First-principles data

[r2SCAN] ZnInGaO₄ (zinc indium gallium oxide) (space group R3m), Fe dopant on a Ga site (FeGa), ordered model, q = +1, spin moment 4 μ_B: distance from Fe to O (the nearest O) = 1.85 Å, stretching force constant between Fe and O (the nearest O) = 8.6 eV/Å², distance from Fe to O (the 2nd to 4th nearest O) = 1.89 Å, stretching force constant between Fe and O (the 2nd to 4th nearest O) = 7.3 eV/Å², distance from Fe to O (the 5th nearest O) = 1.89 Å, stretching force constant between Fe and O (the 5th nearest O) = 6.5 eV/Å²
[ωB97M-V//ωB97X-D3(BJ)] formation of the H⁺ fragment ion from gaseous CHFCl⁺ by neutral loss of CFCl (remark: not checked against measurements): dissociation energy at 0 K = 8.28 eV
[PBE0-D3(BJ)/SMD//B3LYP-D4 with no outer waters] [Al(H₂O)₆]3+ + C₆H₅O₃- = [Al(C₆H₅O₃)(H₂O)₄]2+ + 2 H₂O (aqueous), ligand, in any protonation state: maltolate (remark: the same calculation in ωB97M-V/SMD missed its lab check; the method's mean absolute error on like measurements is 8.8 log units): log10 of the binding constant at 25 °C = 24.9
[RPBE on rescaled rev-vdW-DF2 geometries] layer of atomic N on the Ir(111) surface, 10.3 at./nm² of N (remark: the same calculation in rev-vdW-DF2 missed its lab check on pure metals; metastable, as a structure with two adatoms bonded lies lower): mean adsorption energy per N atom (N taken from gaseous NH3 minus 3/2 H2, negative if exothermic) = 1.54 eV
[vdW-DF2] TiBr₄ adsorbed on the clean NiSi(010) surface, indexed in the Pnma setting with b shortest, coverage 0.89 per nm², reacted: split into TiBr3 (on Ni and Si) and Br (on Si), 1 Br-Ti bond opened (remark: not checked against measurements; the thin slab distorts; the surface is metastable, as it has a lower form; other products may be lower): reactive adsorption energy from the gas (negative if exothermic) = -0.88 eV
[LAK + Landauer transport] Σ29 (730)[001] symmetric tilt grain boundary in fcc Rh (remark: the same calculation in r2SCAN missed its lab check): specific resistance = 0.443 fΩ m², mean electron reflection probability = 51.3 %, Landauer conductance per area = 1.158 ×10¹⁵ S/m²
[r²SCAN ΔSCF on r²SCAN+rVV10 geometries] bare TiN(100) surface, C atom (bonded to 3 H and C) of intact adsorbed EtSH, 0.86 nm⁻² coverage (remark: its lab check passed, but had no case like this; the hole is probably overscreened in this small cell): core-level C 1s binding energy (from the Fermi level, calibrated to one measured line) = 286.54 eV
[rev-vdW-DF2] one B atom filling a monovacancy 3.1 Å beneath the W(100) surface, B displaced from the lattice site after relaxation: height of B above the clean surface's top atoms = -3.90 Å, displacement of B from the lattice site = 0.83 Å, distance from B to the nearest W = 2.32 Å, Bader charge of B = -0.69 e, largest displacement of a host atom = 0.09 Å
[r²SCAN+rVV10] (100) germanium with a 2×1 dimer reconstruction and every dimer atom singly H-terminated, etch step (*Ge)2(*GeH)GeH + HF(g) + NH3(g) → (*Ge)2(*GeH)GeF + H2(g) + NH3(g) (HF replacing H, with NH3 as the proton's relay), in-plane cell area of 1.28 nm²: zero-point correction to the activation barrier (from the adsorbed state) = -0.08 eV, zero-point correction to the transition-state energy (relative to the separated reactants) = 0.07 eV, zero-point correction to the co-adsorption energy of both molecules before reaction = 0.15 eV, zero-point correction to the reaction energy (from the separated reactants to the separated products) = -0.12 eV
[HISS] Si dangling bond (Si_3≡Si•) with added F near the HfO₂/Si(001) interface, 0.6 Å deep in Si, interface 1, top HfO₂/Si(001) interface (remark: one site in one model; the site was built around H, so may be tight; a lower structure may be missing; not checked against measurements): passivation reaction energy (negative if exothermic) exchanging atoms with F2 molecules (Fermi level at mid-gap of Si) = -4.79 eV, passivation reaction energy (negative if exothermic) from HF, releasing 1/2 H2 (Fermi level at mid-gap of Si) = -1.75 eV
[HSE06] GaN (gallium nitride), Mg dopant on a Ga site (MgGa), minimum-energy configuration at every charge state (remark: unreliable, as a carrier is only weakly bound; not checked against measurements): change in formation energy at a hydrostatic volume change of -1.5% (charge 0) = 53 meV, change in formation energy at a hydrostatic volume change of +1.5% (charge 0) = -55 meV, change in formation energy at -2% biaxial strain in the (001) plane (charge 0) = 52 meV, change in formation energy at +2% biaxial strain in the (001) plane (charge 0) = -211 meV, change in formation energy at -1% strain under uniaxial stress along [100] in the most favourable orientation (charge 0) = -27 meV, change in formation energy at +1% strain under uniaxial stress along [100] in the most favourable orientation (charge 0) = -49 meV
[r²SCAN+rVV10] Dy-substituted m-phase ZrO₂ (P21/c) with a Dy cation fraction of 18.8% and a compensating O-vacancy fraction of 4.69%, no applied stress, one SQS realization with cell contents Zr₂₆Dy₆O₆₁ (remark: not checked against measurements): shortest edge of the pseudocubic cell = 5.207 Å, middle edge of the pseudocubic cell = 5.240 Å, longest edge of the pseudocubic cell = 5.343 Å
[RPBE//r²SCAN+rVV10] clean (0001) facet of Ru, reaction CH3O3S* → CH3* + O3S* at a full inhibitor layer of methanesulfonic acid (bound by MeSO3H → CH3SO3* + ½ H2; 5.7 per nm²), supercell area of 1.57 nm² (remark: r2SCAN+rVV10 missed its lab check on layers' densities and losses; a product that is written as adsorbed lies loose; the products may lie far above their lowest places): reaction energy (to the adsorbed products) = 0.99 eV
[transition-state theory on HSE06-D3(BJ)//r²SCAN+rVV10] NH₂/OH/NH-terminated amorphous Si₂N₂O (1.7, 3.4 and 3.4 groups/nm², respectively), SiCl4 adsorbed, supercell area of 1.18 nm² (remark: not checked against measurements; one patch of a glass that a learned potential made; the slab has a lower form): Arrhenius activation energy of molecular desorption (250 °C) = 0.45 eV, log10 of the rate constant of molecular desorption in s⁻¹ (150 °C) = 10.3, log10 of the rate constant of molecular desorption in s⁻¹ (250 °C) = 11.3, log10 of the rate constant of molecular desorption in s⁻¹ (350 °C) = 12.0, log10 of the rate constant of molecular desorption in s⁻¹ (450 °C) = 12.5
[r²SCAN+rVV10//rev-vdW-DF2] the reaction Mo(N(CH3)2)4(g) + 8 O2(g) → Mo(s) + 8 CO2(g) + 12 H2(g) + 2 N2(g) (remark: this method missed its lab check, putting depositions too far uphill): electronic reaction energy = -27.41 eV, reaction free energy with each gas at 1 bar (200 °C) = -37.06 eV, reaction free energy with each gas at 1 bar (300 °C) = -38.62 eV, reaction free energy with each gas at 1 bar (400 °C) = -40.21 eV
[binary-encounter-Bethe (BEB) theory on Hartree-Fock orbitals with an ωB97M-V threshold] gaseous NbCl5(OH2), name: aquapentachloroniobium (remark: not checked against measurements; Hartree-Fock's electronic state may differ from DFT's): total electron-impact ionization cross section at 100 eV = 20.1 Å², total electron-impact ionization cross section at 200 eV = 15.9 Å², total electron-impact ionization cross section at 500 eV = 9.30 Å², total electron-impact ionization cross section at 1000 eV = 5.62 Å²
[ωB97M-V//r²SCAN+rVV10] TiCl4 adsorbed on bare Si0.5Ge0.5(100), with buckled dimers (p(2×2)), coverage 0.82 per nm², intact (remark: the same calculation in r2SCAN+rVV10 missed its lab check; its spin isn't that in which it was relaxed; partly dissociated, with a bond stretched by over 18%; one random arrangement of the alloy; at best metastable, as a reacted form is lower in r2SCAN+rVV10): adsorption energy (negative if bound) = -2.09 eV
[HSE06] ZrO₂ in the tetragonal P42/nmc structure with Mn replacing 9.38% of the cations, charge-balanced by vacancies on 4.69% of the O sites, no applied stress, one SQS realization with cell contents Zr₂₉Mn₃O₆₁ (remark: not checked against measurements; an electronic state is unsure): mean optical permittivity = 4.64
[r2SCAN] amorphous indium gallium zinc oxide with an atomic ratio of In:Ga:Zn = 4:1:1, O atom (bonded to 3 In and 1 Zn; 2.89 Å from the defect) at an O vacancy (charge 0; the missing O was bonded to 4 In; nearest metals In at 1.6 Å, In at 2.0 Å, In at 2.2 Å, In at 2.6 Å and Ga at 3.7 Å) (remark: not checked against measurements; a learned potential made the glass; it may ionize in a larger cell; with the core hole its sign may differ): initial-state O 1s binding-energy shift (relative to its element's mean in the defect-free film) = 0.50 eV, initial-state O 1s binding-energy shift (relative to the same atom without the defect) = 0.21 eV
[r²SCAN + Boltzmann transport with a constant mean free path] SnTa₃S₆ (tin tantalum sulfide) (space group P6₃/mcm), r2SCAN-relaxed structure (remark: this method missed its lab check; so anisotropic that a polycrystal's value can lie far from the mean): apparent carrier density from the size of the mean Hall coefficient at 295 K = 0.520 ×10²² cm⁻³, Hall mobility at 295 K per nm of mean free path = 3.18 cm²/(V s)
[optB88-vdW//rev-vdW-DF2] TiSi (titanium silicide) (space group Pnma), (101) slab, outer planes as cut: Ti/Ti/TiSi/Si at depths of 0.0/0.4/1.4/1.8 Å, axes: 6.5 × 3.6 × 5.0 Å (remark: not checked against measurements): surface energy (at mid-range chemical potentials) = 2.98 J/m2
[transition-state theory on rev-vdW-DF2//r²SCAN+rVV10] H-covered GaN(0001), with one Si atom in the nearest like top site that isn't bonded to the site, reaction H* + H* → H2(g) (recombinative desorption) at two neighbouring top atoms (Ga-H and Ga-H), H on 3 of every 4 surface atoms, 1.05 nm² slab cell (remark: r2SCAN+rVV10 missed its lab check on barriers; the products lie above the transition state): log10 of the rate constant of crossing the barrier in s⁻¹ (700 °C) = 4.2, log10 of the rate constant of crossing the barrier in s⁻¹ (900 °C) = 5.8, log10 of the rate constant of crossing the barrier in s⁻¹ (1100 °C) = 7.0
[r²SCAN on r²SCAN+rVV10 geometries] clean monoclinic HfO₂(-111) surface, O atom (in C5HF6O2; bonded to C, and to Hf of the surface; one of 2 alike) of reacted hexafluoroacetylacetone (enol) (split into C5HF6O2 (on Hf) and H (on O)), 0.76 nm⁻² coverage (remark: other products may be lower): Bader charge of O (ground state) = -1.20 e, range of the initial-state O 1s shifts over the like atoms (highest less lowest) = 0.09 eV
[r2SCAN] NiAl intermetallic (space group Pm-3m), isolated 0.74 nm thick (111) slab, conduction along [10-1] at 300 K, ordered array of 7.1 nitrogen adatoms per nm² on the upper face of 9 atomic layers ending in aluminum on both sides (remark: not checked against measurements): ballistic conductance per width = 5.49 G₀/nm, ballistic conductance per cross-sectional area = 0.572 ×10¹⁵ S/m², ratio to the bulk's ballistic conductance per area = 0.556, ratio to the bulk's conductivity (at the same constant relaxation time) = 0.311, ratio to the clean film's ballistic conductance (along the same crystal direction) = 0.595